Calculated properties

Task: estimate the PBEsol result for NaLaTa2O7 (space group P4/mmm).
Answer: atomic volume 14.8 Å3/atom

Q: What does PET-OMat-S (machine-learned potential) give for Ag₉InSn₂ (space group #187) (+2.4% biaxial strain in the (11-20) plane)?
A: The energy difference ΔE with respect to the unstrained lattice is 5.629 meV per atom and the average in-plane normal stress (+ tensile, − compressive) is 1.981 GPa.

Q: What does GW (G0W0 from PBE) give for GeO₄Zr (space group #65)?
A: The calculated Eg is 2.99 eV.

Q: What does LDA give for AsHSr₂ (space group #123)?
A: The atomic volume is 24.9 Å3/atom.

Q: What does HSE06+D3(BJ) give for Cu₂GaInO₄ (space group #164) (+1% uniaxial strain along [0001])?
A: The calculated lowest direct bandgap is 2.945 eV.

Task: estimate the PBEsol result for CsMo₂O₈V (space group #164) (+1.5% shear strain between [11-20] and [0001]).
Answer: mean NN distance 1.893 Å, shortest V–neighbor distance in the first coordination shell 1.943 Å and longest V bond length in the first coordination shell 1.951 Å

Task: estimate the PBEsol result for CaP₂Zn₂ (space group #164) (+2% biaxial strain in the (0001) plane).
Answer: lattice strain perpendicular to the (0001) planes -1.128 %

Task: estimate the PBE0@PBE result for LiI (space group Fm-3m).
Answer: calculated lowest direct bandgap 6.179 eV
Experimentally, it has a band gap of 6.1 eV (NaCl structure).